{"formula": "CuBe2P2N5", "sg": "C2221", "xc": "r2SCAN", "bulk modulus [GPa]": 230}
{"formula": "CsSc2Te2", "sg": "I4/mmm", "case": "face: (0 0 1)", "xc": "a learned potential, on slabs that it relaxed and DFT didn't", "mean surface energy of the equilibrium shape, from slabs that a learned potential relaxed and DFT didn't [J/m²]": 0.48, "share of the equilibrium shape on its main form of face, from slabs that a learned potential relaxed and DFT didn't [%]": 31, "flatness of the equilibrium shape, from slabs that a learned potential relaxed and DFT didn't": 1.82, "elongation of the equilibrium shape, from slabs that a learned potential relaxed and DFT didn't": 1, "sphericity of the equilibrium shape, from slabs that a learned potential relaxed and DFT didn't": 0.90, "share of the equilibrium shape on {001}, from slabs that a learned potential relaxed and DFT didn't [%]": 31}
{"formula": "Cs16Li16Co7BO32", "sg": "P1, No. 1", "xc": "r2SCAN+U", "shear modulus [GPa]": 19, "Young's modulus [GPa]": 49}
{"formula": "BiSb3O4(AsO4)4", "sg": "P1", "xc": "r2SCAN+D4", "net moment [μB per atom]": 0.00}
{"formula": "(12-32)-oriented Fe2Co surface", "sg": "P-3m1, No. 164", "xc": "r2SCAN", "surface energy [J/m²]": 2.87}
{"formula": "Sr2GeO4 (strontium orthogermanate)", "sg": "Fddd, No. 70", "xc": "r2SCAN", "net moment [μB per atom]": 0.00}
{"formula": "Pd2AgHg", "sg": "Amm2, No. 38", "xc": "r2SCAN", "energy of formation [eV per atom]": -0.15}
{"formula": "Ag12Ti5SnS18", "sg": "P1, No. 1", "xc": "r2SCAN+rVV10", "net moment [μB per atom]": 0.00}
{"formula": "Se2S7", "sg": "P31", "xc": "HSE06", "computed band gap [eV]": 2.98}
{"formula": "Zr6C5O", "sg": "C2/m, No. 12", "xc": "r2SCAN", "net moment [μB per atom]": 0.00}
{"formula": "(100)-oriented ordered Cd0.5Zn0.5O surface", "sg": "Pna21, No. 33", "xc": "HSE06, as a correction to r2SCAN+rVV10", "ionisation energy by HSE06 [eV]": 6.59, "electron affinity by HSE06 [eV]": 4.98}
{"formula": "MgNiO2", "sg": "P4/mmm", "case": "start: r²SCAN", "xc": "G0W0@r2SCAN", "band gap by G0W0 from r2SCAN [eV]": 4.10, "least direct gap within one spin by G0W0 from r2SCAN [eV]": 4.14, "splitting of the conduction edge between the spins by G0W0 from r2SCAN [eV]": 0.00, "splitting of the valence edge between the spins by G0W0 from r2SCAN [eV]": 0.00}
{"formula": "NaTaSiO5", "sg": "C2/c", "xc": "r2SCAN", "computed band gap [eV]": 4.39}
{"formula": "Pb2Hf2Ge11O30", "sg": "P-31m", "xc": "HSE06", "computed band gap [eV]": 2.67}
{"formula": "Cs6RhPd23Te12", "sg": "Cm, No. 8", "xc": "r2SCAN", "energy of formation [eV per atom]": -0.48}
{"formula": "Th2CmO6", "sg": "Immm, No. 71", "xc": "r2SCAN", "volume [Å³ per atom]": 14.2}